formula & theory & remark & result \\
\hline
one Zr atom on free-standing monolayer 1T-SnS2 with one S vacancy in the upper face & r2SCAN+rVV10 & this method missed its lab check; may not be converged; the highest hop lies on one face, not in the crossing & E_TS − E_free atom for penetration through the sheet -5.91 eV; relative energy of the pass-through transition state (zero: Zr atom in its bulk) 0.04 eV; transition-state energy for passing through the sheet, relative to an adatom on the pristine sheet 0.21 eV \\
lone Hf atom on a substrate-free pristine 1H-WSe₂ single layer & r2SCAN+rVV10 & this method missed its lab check; the highest hop lies on one face, not in the crossing & E_TS − E_free atom for penetration through the sheet -1.35 eV; relative energy of the pass-through transition state (zero: Hf atom in its bulk) 5.33 eV \\
Ti adatom on free-standing O-doped 1H-WSe₂ monolayer (one upper-face Se replaced by O) & rev-vdW-DF2 on r2SCAN+rVV10 geometries & the same calculation in r2SCAN+rVV10 missed its lab check & E_TS − E_free atom for penetration through the sheet -1.06 eV; transition-state energy for passing through the sheet, relative to an adatom on the pristine sheet 0.69 eV \\
Cu adatom on free-standing O-doped 1H-MoSe₂ monolayer (one upper-face Se replaced by O) & RPBE on r2SCAN+rVV10 geometries & the same calculation in r2SCAN+rVV10 missed its lab check; the path crosses beside the opening & E_TS − E_free atom for penetration through the sheet 1.54 eV; transition-state energy for passing through the sheet, relative to an adatom on the pristine sheet 2.22 eV \\
single Mo adatom on a free-standing pristine GaS monolayer & r2SCAN+rVV10 & this method missed its lab check; the top is a crossing of two electronic states; the highest hop lies on one face, not in the crossing & E_TS − E_free atom for penetration through the sheet -0.15 eV; relative energy of the pass-through transition state (zero: Mo atom in its bulk) 5.84 eV \\
single Al atom on free-standing ML 1H-MoTe₂ with one empty Te column & r2SCAN+rVV10 & this method missed its lab check; may not be converged & E_TS − E_free atom for penetration through the sheet -2.55 eV; relative energy of the pass-through transition state (zero: Al atom in its bulk) 1.18 eV; transition-state energy for passing through the sheet, relative to an adatom on the pristine sheet -1.09 eV \\
single Cu adatom on a free-standing pristine GaS monolayer & HSE06+rVV10 on r2SCAN+rVV10 geometries & the same calculation in r2SCAN+rVV10 missed its lab check; may not be converged & E_TS − E_free atom for penetration through the sheet -0.13 eV \\
one Y atom on free-standing graphene with a N-substituted C monovacancy (3 N atoms replacing the rim atoms) & r2SCAN+rVV10 & this method missed its lab check; the highest hop lies on one face, not in the crossing & E_TS − E_free atom for penetration through the sheet -3.11 eV; relative energy of the pass-through transition state (zero: Y atom in its bulk) 1.22 eV; transition-state energy for passing through the sheet, relative to an adatom on the pristine sheet -1.36 eV \\